Calculated properties

Compound	Symmetry	System	Method	Remark	Electron band mass [m₀]
Zn6Te2S3Se	Pmm2	-	DFT-LDA	-	0.12
Sn2SiHfO8	Pmmm	-	DFT (PBEsol)	-	0.28
SnSiO4	C2	-	DFT (PBEsol)	-	0.63
SnPtS4	P2/m	-	PW91	-	0.48
Na3SbO4	P2/c	-	LAK	-	0.39
SrMgO4	P2_1/c	-	DFT (PBEsol)	doubtful	1.17
SnSi2Ge3	Pmn2_1	-	rev-vdW-DF2	doubtful: the gap is so narrow that the bands may be inverted	0.02
Ga4Te3S	Cm	-	r2SCAN+D3(BJ)	doubtful	0.25
WMoSTe3	C2/m	-	rVV10	doubtful	0.59
Al3Ga5Te2Se2S4	P1	-	DFT (PBEsol)	-	0.64
SnGe2S6	C2	-	DFT (PBE)	-	0.39
Ga2Al2SbAs3	Fmm2	-	DFT (PBE)	doubtful	0.13
ScFeO3	R32	-	DFT (r2SCAN)	not the ground state; doubtful	5.08
ZnSiN2	R3m	-	optB88-vdW	-	0.24
Na2TaNbO6	P4/m	-	DFT (PBE)	-	0.43
W2S3Te	Pmc21	sheet, 2 layers	PBE+D3(BJ)	doubtful	0.52